Calculated properties

Q: What does GGA-PBEsol give for orthorhombic In6AuPt2Pd3 (Immm, no. 71)?
A: The volume per atom is 17.6 A^3/atom.

Task: estimate the r²SCAN-L result for rhombohedral MoTi3C4 (R-3m, no. 166).
Answer: volume per atom 10.2 A^3/atom

Task: estimate the r²SCAN+rVV10 result for orthorhombic Mo2NbSi6 (C222, no. 21) (under biaxial strain of +1% in the (001) plane).
Answer: volume per atom 13.8 A^3/atom

Q: What does rev-vdW-DF2 give for tetragonal SnY2La (P4/mmm, no. 123)?
A: The volume per atom is 30.9 A^3/atom.

Q: What does TPSSh give for AlBP2 (P-4m2) (at 4 GPa)?
A: The volume per atom is 15.4 A^3/atom.

Q: What does revPBE0+SOC give for rhombohedral BiSc2NaO6 (R3, no. 146) (under 16 GPa pressure)?
A: The volume per atom is 11.6 A^3/atom.

Q: What does r²SCAN-L give for orthorhombic ZnCdMg2Te4 (Amm2, no. 38)?
A: The volume per atom is 32.6 A^3/atom.

Q: What does MACE-MPA-0 (machine-learned potential) give for tetragonal Ga3BN2P2 (P-4m2, no. 115)?
A: The volume per atom is 13.8 A^3/atom.